Simulation summary

RPBE run on in-plane diffusion of the F interstitial within the (110) twin boundary in MnP-type NiSi (remark: not checked against measurements; some host atoms leave their sites in the lowest form) finished: defect segregation energy, E_seg, from the NiSi bulk to the boundary (negative for attraction) = -0.85 eV